Computed values

formula  symmetry  case  theory  remark  result
open-framework Si (Si24)  -  point defect V_Si^0 (site 1 of 3), 36-atom cell, from the pure elements  r²SCAN  -  formation enthalpy 3.8 eV
FeNiB2  Pmn21, No. 31  (010) face, 20.8 Å film  LDA  doubtful  density of states N(E) averaged over approximately E_F ± 0.2 eV 0.574 states/eV per atom
KSr2AsI2  P-6m2, No. 187  (11-20) face, 9.0 Å film  PBEsol  -  mean distance to the closest neighbouring atom 3.155 angstrom; slab thickness between the outermost nuclei 7.035 angstrom; minimum interatomic distance 2.936 angstrom
ordered AlP0.8As0.2  I-4, No. 82  -  PBE  without LO-TO splitting  highest optical phonon frequency at Γ 423 cm^-1